{"compound": "RbTlC₂O₆", "space_group": "R3̄, rhombohedral", "system": "neutral helium interstitial defect, supercell size: 40 atoms, reference: pure elements", "method": "MS-PBEl", "remark": "doubtful: it includes the strain energy of another functional's geometry", "ΔEf [eV]": 0.3}
{"compound": "Mg3MoO6", "space_group": "R3", "system": "neutral Mo vacancy, 70-atom cell, from the pure elements", "method": "DFT (r2SCAN)", "ΔEf [eV]": 15.9}
{"compound": "In₄GaAl₃N₈", "space_group": "Cm, monoclinic", "system": "neutral nitrogen vacancy (site 3 of 8), supercell size: 32 atoms, reference: pure elements", "method": "DFT (PBEsol)", "ΔEf [eV]": 3.7}
{"compound": "TiNbMo₆", "space_group": "Amm2, orthorhombic", "system": "neutral titanium antisite on the molybdenum site (site 1 of 4), supercell size: 32 atoms, reference: pure elements", "method": "hybrid DFT (HSE06)", "remark": "doubtful: it includes the strain energy of another functional's geometry", "ΔEf [eV]": 0.2}